r²SCAN gives Mn on the Ga site complexed with B on the Ga site (MnGa–BGa) in wurtzite GaN (charge +1, C1 symmetry, local vibrational mode: the 8th highest of 10, in a phonon gap) a mode kinetic energy fraction on N at 1.65 Å from the defect B atom (higher value of 2 such neighbors) of 0.20, a fractional contribution of the defect's boron atom to the kinetic energy of the mode of 0.20, a mode kinetic energy fraction on N at 1.67 Å from the defect B atom (higher value of 2 such neighbors) of 0.12, a fraction of the mode's kinetic energy on an N atom 1.65 Å from the defect's B (smaller fraction of 2 such atoms) of 0.11, a fraction of the mode's kinetic energy on an N atom 1.67 Å from the defect's B (smaller fraction of 2 such atoms) of 0.10 and a mode KE fraction on one nearby Mn of 0.07.
rev-vdW-DF2 predicts that the reaction CH3CHCC* → CH3CCC* + H* on Co/Si-terminated CoSi2(110) (remark: this method missed its lab check) has an ETS − EIS, with the adsorbed reactant as initial state of 0.69 eV.
LAK on r2SCAN geometries gives an O atom (bonded to 2 Ga and 2 Zn; 3.73 Å from the defect) at interstitial H (charge -1; as H on metal; nearest metals Ga at 1.6 Å, Ga at 3.3 Å, Ga at 3.4 Å, Ga at 3.5 Å and Ga at 3.5 Å) in amorphous Ga-Zn mixed oxide with a molar Ga-to-Zn ratio of 2:1 (remark: such values missed their lab check; a learned potential made the glass; usually not the lowest form at this charge; the sign means little, as η is near 1) an oxygen-17 quadrupolar coupling C_Q of -3.67 MHz.
RPBE//rev-vdW-DF2 predicts that Hf(N(CH3)2)3 adsorbed on Si-terminated HfSi(210) (axes b < c < a) (remark: the same calculation in rev-vdW-DF2 missed its lab check) has a formation energy (reference phases: Hf(s), CH4(g), NH3(g), H2(g)) of 4.76 eV.
r2SCAN-D4/SMD//B3LYP-D4 gives the cleavage of the Ge–O bond by HF in water for the GeH2(SiH3)-OH cluster model of SiGe (3 extra explicit H2O, [etchant] = 1 M, associative pathway) (remark: this method missed its lab check; the change with temperature is unreliable) a base-10 logarithm of the per-bond Eyring rate in s⁻¹ at 80 °C and an etchant concentration of 1 mol L⁻¹ of 4.2.
r2SCAN + T-matrix and Boltzmann transport gives Ga on the Zn site (GaZn) in sphalerite ZnTe (charge state +1, free-carrier scattering neglected, defect concentration 1 × 10²⁰ cm⁻³) (remark: this method missed its lab check on dopants that give free carriers; the defect's scattering is probably a little low) a mean phonon scattering rate at 0.5 THz due solely to defect-induced IFC changes of 0.018 ns⁻¹, a mean phonon scattering rate at 1 THz due solely to defect-induced IFC changes of 0.37 ns⁻¹, a mean phonon scattering rate at 1.5 THz due solely to defect-induced IFC changes of 5.0 ns⁻¹ and a mean phonon scattering rate at 2 THz due solely to defect-induced IFC changes of 8.5 ns⁻¹.
ωB97X-D3(BJ) gives the gas-phase ligand exchange Ru(Me-amd)2(CO)2 + AlCl3 → Ru(Me-amd)Cl(CO)2 + Al(Me-amd)Cl2 (Me-amd: N,N'-dimethylacetamidinate) a new Al–N bond length in the second product of 1.90 angstrom, a MBO(Al–N) for the new bond in the second product of 1.46 and a charge on the aluminum centre in the second product by Hirshfeld partitioning of 0.46 e.
RPBE on r2SCAN geometries predicts that W on the Si site (WSi) in Mo3Si (No. 223) (Δμi ≤ 0 and vacancy E_f ≥ 0 as the only bounds on the rich limits, no limits from other compounds) (remark: not checked against measurements) has a solution energy of W under Mo-rich conditions, relative to bulk W of 0.92 eV and a solution energy of W under Si-rich conditions, relative to bulk W of 2.14 eV.
rev-vdW-DF2 gives the band of the antisymmetric C-H stretch of CH3 bonded to C (the higher in wavenumber of 2 such; 4 modes per cell) at the reacting site after the step Si-H* + Ir(acac)3 → Si-Ir(acac)2* + Hacac on Si(100)-(2×1), with one H on each dimer atom (1.2 nm² cell) (remark: the product may have lower forms) an intensity-weighted average harmonic wavenumber of 3047 cm^-1.
r2SCAN+rVV10 gives the reaction Si-O + HBr → Si-Br + H-O of one molecule with one Si-O bond in fluorosilicate glass (SiOF) with 7% F (modelled as Si36F8O68) (at one 1.59 Å bond picked as typical, with the attacked Si bonded to 1 F and 3 O, and the leaving O to 2 Si at an angle of 153° to the bond, at the transition state) (remark: the glass is a bond-switching model; the attacked bond doesn't fully break) a wavenumber of the imaginary mode with the remaining glass immobilised of 68 cm^-1, a distance of the departing oxygen atom from the attacked silicon atom of 1.79 angstrom, a distance between the attacked Si and the Br of the molecule of 2.51 angstrom, a distance between the attacking molecule's bromine and the transferring hydrogen of 2.38 angstrom and a distance between the leaving O and the transferred H of 1.00 angstrom.
ωB97M-V/SMD//B3LYP-D4 with no outer waters predicts that the aqueous conversion of [Au(SO4)(OH)(H2O)2] (square planar, singlet, ligand bound by 1 sulfuryl O) to [Au(HSO4)(OH)2(H2O)] (square planar, singlet, ligand bound by 1 sulfuryl O, protonated at sulfuryl O) (balanced by liquid water; ligand, in any protonation state: sulfate) (remark: not checked against measurements) has a ΔG⦵ at 25 °C of -3.7 kJ mol⁻¹.
GGA-PBEsol gives the band of the C-H stretch of CH3 bonded to C (the lower in wavenumber of 2 such; 2 modes per cell) at the reacting site after the step SiH3(NiPr2) → SiH3* + NiPr2* on clean Ru(0001) (computational cell 1.0 nm² in area) (remark: the product may have lower forms) an average length of the stretching bonds of 1.121 angstrom.
GGA-PBEsol predicts that interstitial Cr in zinc-blende ZnS (F-43m) (in the lowest form on its migration path) (remark: not checked against measurements) has a relaxation volume in charge state +1 with the Fermi level at the valence band maximum of 14.9 Å3 and a relaxation volume for q = +1, EF at the CBM of 23.7 Å3.
ωB97M-V/SMD//B3LYP-D4 predicts that the wet chemical oxidation of the Al-P bond in AlP (cluster model AlCl2(H2O)-PH2) by aqueous H2O2 (3 additional explicit water molecules, 1 M etchant, stepwise oxidation) (remark: this method missed its lab check; includes the metal's uptake of water; the metal may hold too few waters) has a free-energy change from the separated reactants to the third intermediate at 25 °C (scissile bond intact, incoming non-water group coordinated to the metal) of -55.6 kJ mol⁻¹ and a Gibbs free energy of the product complex relative to the separated reactants at 25 °C of -443.1 kJ mol⁻¹.
HSE06 gives N on the B site (NB) in h-BN (at the measured lattice, charge -1, spin 1/2, about Cs symmetry, nucleus: B with 3 N at 1.45 to 1.48 Å, 2.5 Å from the atom with the most spin, mean of 2 alike) (remark: a lower, rearranged state exists; in a test radical the isotropic part was over 25% off the all-electron value) a boron-11 hyperfine tensor eigenvalue closest to zero of 7.02 MHz, a middle ¹¹B hyperfine tensor eigenvalue (ordered by magnitude) of 9.46 MHz, a ¹¹B principal hyperfine component Azz (largest in magnitude) of 14.5 MHz and a core-polarization correction to the ¹¹B Fermi-contact hyperfine coupling of -2.92 MHz.
ωB97M-V//r2SCAN+rVV10 with a CCSD(T) cluster correction gives the etch step (*N)2(*NH)Si(NH2) + HF(g) + MeOH(g) → (*N)2(*NH)SiF + CH3OH(g) + NH3(g) (HF replacing NH2, with MeOH as the proton's relay) on β-Si3N4(0001) with 6.0 NH2 and 6.0 NH per nm² (1.50 nm² cell) (remark: r2SCAN+rVV10 missed its lab check on barriers; other bonds change too) an intrinsic activation energy (relative to the adsorbed reactant) of 1.05 eV.
r²SCAN gives polar orthorhombic Hf0.5Zr0.5O2 (space group Pca2_1) with 6.25% of the cations replaced by Mg and 12.5% by Ta (cell relaxed to zero stress, single Hf13Zr13Ta4Mg2O64 SQS, all units switched together via the tetragonal structure) (remark: not checked against measurements; the tetragonal structure is distorted) a ferroelectric switching barrier of 51.1 meV per formula unit, an energy of the polarization-reversed state with respect to the starting state, for a fixed dopant arrangement of -8.9 meV per formula unit and a spontaneous polarization Ps (half the switched charge along c) of 49.6 μC cm⁻².
GGA-PBEsol predicts that interstitial hydrogen atom at the 1/2⟨111⟩ edge dislocation in Ta (No. 229) (b = 1/2⟨111⟩, line direction ⟨112⟩, slip plane (110), defect spacing of 8.0 Å along the line) (remark: the same calculation in r2SCAN missed its lab check) has a segregation energy to the dislocation, sign chosen so that positive means attraction of 0.20 eV.
r²SCAN gives oxygen interstitial near the heterointerface of an amorphous ZrO2 film on amorphous Al2O3 (4.4 Å inward from interface 2 in amorphous ZrO2, bonded to 2 O + 1 Zr at q = +2 and to 3 Zr at q = -2) (remark: one site in one model; shallow levels aren't counted; includes a wider rearrangement of the stack; the defect moves or rebonds away from this site; its depth differs with its charge) a stable charge state at the a-ZrO2 VBM of 1 e and an equilibrium defect charge in the n-type limit, EF = EC of amorphous ZrO2 of -2 e.
r²SCAN predicts that an O atom (bonded to 2 In and 2 Zn at 1.93 to 2.23 Å) (the higher in coupling of 2 such) in amorphous In-Zn mixed oxide with a molar In-to-Zn ratio of 1:2 (no defects, quench #7) (remark: such values missed their lab check; a learned potential made the glass; the sign means little, as η is near 1) has an oxygen-17 quadrupolar coupling C_Q of 3.08 MHz and an electric field gradient asymmetry parameter of 0.93.
BEEF-vdW on rev-vdW-DF2 geometries gives an ordered monolayer of the sulfonic acid C6H6O3S (R-SO3H → RSO3* + H*, R = phenyl, H* on a surface anion) on bare SnO2(110) in the rutile structure (remark: this kind of calculation missed its lab check; sensitive to the slab's thickness; at one density or more, not every molecule is bonded to the surface) a surface density that minimises the energy per adsorbed molecule (2.33, 3.11 and 4.66 compared) of 2.33 molecules/nm².
r²SCAN gives a Zn atom (bonded to 4 O and 1 H; to 4 O without the defect; 1.80 Å from the defect) at an O vacancy with one H 2.5 Å away (charge -1; as H on metal; the missing O was bonded to 1 Ga and 2 Zn; the metals nearest to the vacant site are Zn at 1.3 Å, Ga at 1.7 Å, Ga at 2.8 Å, Zn at 2.9 Å and Zn at 3.4 Å) in amorphous phase of In-Ga-Zn-O with 1:3:6 cation stoichiometry (remark: such values missed their lab check; a learned potential made the glass; metals trap two of the electrons, and in HSE06 such forms are almost never as stable as charge +1) a C_Q (e²qQ/h) of ⁶⁷Zn of -8.6 MHz and an electric field gradient asymmetry parameter of 0.83.
BEEF-vdW on rev-vdW-DF2 geometries predicts that an ordered monolayer of the alcohol C12H26O (R-OH → RO* + H*, R = dodecyl, H* on a surface anion) on bare tetragonal SrTiO3(001), SrO-ended (4.95 molecules/nm², 3 per cell) (remark: this kind of calculation missed its lab check; such changes were mostly too negative) has a Φ_coated − Φ_uncoated (step in E_vac at zero band bending) of 1.88 eV.
TASK gives an O vacancy near the SiO2/Si0.75Ge0.25(110) interface, Si0.75Ge0.25 coherently strained to Si (d = 3.4 Å from interface 2 into a-SiO2, local coordination 2 × Si) (remark: one site in one model; one charge is only metastable; its rebonding leaves an atom further out short of a bond; the same calculation in HSE06 missed its lab check) an ε(+2/0) − E_VBM, Si0.75Ge0.25 of -0.89 eV.